DFT results

CsF5Fe2 (C2/c, No. 15) by DFT-r2SCAN → net magnetization 0.00 Bohr magnetons per atom
CrN3TiV (P-3m1, No. 164) by WC → net magnetization 0.31 Bohr magnetons per atom
CaMnO3 (I4/mcm) by DFT-r2SCAN → net magnetization 0.00 Bohr magnetons per atom
HfS2Se2V (P3m1, No. 156) by DFT (LDA) → net magnetization 0.17 Bohr magnetons per atom
B4Mn3W3 (Amm2, No. 38) by PW91 → net magnetization 0.53 Bohr magnetons per atom
Mn2SeTe (P-6m2), +1% biaxial strain in the (11-20) plane by DFT-PBE → net magnetization 0.00 Bohr magnetons per atom
B2 BeCo by DFT-PBEsol (remark: doubtful) → net magnetization 0.15 Bohr magnetons per atom
Ga12Gd4Pt (Im-3m, No. 229) by PBE+U → net magnetization 0.00 Bohr magnetons per atom
VAlO3 (R32) by PBE+U → net magnetization 0.40 Bohr magnetons per atom
FeMnPd6 (P4/mmm, No. 123), with the lattice vectors of MnFeNi6 by vdW-DF → net magnetization 1.01 Bohr magnetons per atom
Bi2O5V (Cmc2_1, No. 36) by PBE+U → net magnetization 0.00 Bohr magnetons per atom
RbCoSiO4 (Pnma) by DFT-r2SCAN → net magnetization 0.00 Bohr magnetons per atom
Mn3PSn (R-3m, No. 166) by DFT-PBE → net magnetization 0.00 Bohr magnetons per atom
half-Heusler MnPtSn (F-43m), at 6 GPa by PW91 → net magnetization 1.13 Bohr magnetons per atom [measured: MnPtSn (C1b, F-43m) at ambient pressure: saturation moment per atom = 1.17 μB]
AgCrTe2 (R3m, No. 160), +3% biaxial (0001) strain at constant perpendicular cell length by LDA (VWN) → net magnetization 0.75 Bohr magnetons per atom
CrGaO4Rb (Imm2, No. 44) by DFT-r2SCAN → net magnetization 0.28 Bohr magnetons per atom
FeMn3Pt12 (P4/mmm, No. 123) by PW91 → net magnetization 1.06 Bohr magnetons per atom
BNiO4Sn (Cmce, No. 64) by DFT-r2SCAN → net magnetization 0.00 Bohr magnetons per atom
Cr3O19P5Rb (Cm, No. 8) by PBE+U → net magnetization 0.21 Bohr magnetons per atom
HfVNi6 (P-6m2) by DFT-PBE → net magnetization 0.09 Bohr magnetons per atom
Mn2OTe (P3m1) by RPBE → net magnetization 2.20 Bohr magnetons per atom
CdFe5O8 (F-43m, No. 216) by rSCAN → net magnetization 1.00 Bohr magnetons per atom
LiNbO4V (P4_322, No. 95) by DFT-r2SCAN → net magnetization 0.00 Bohr magnetons per atom
Cr2N3Zr (P-3m1, No. 164), with the lattice vectors of ZrTi2N3 by DFT-PBEsol → net magnetization 0.84 Bohr magnetons per atom